According to r²SCAN+rVV10, the 237Np Mössbauer spectrum of Cs2NpSe3 in No. 12 has a Np Mössbauer shift δ (w.r.t. NpAl2) of 3 mm/s.

According to r²SCAN+rVV10, KCmSiSe4 in No. 4 has an electron effective mass m* of 19.00 mₑ.

At the r²SCAN+rVV10 level, AcSBr in P21/c shows a m_h* along c of 0.45 mₑ, an effective mass of holes in the b direction of 4.5 mₑ and a m_h* normal to the bc plane of 17 mₑ.

According to r²SCAN+U, KNi2O4 in No. 2 has a volume of 13 Å3/atom.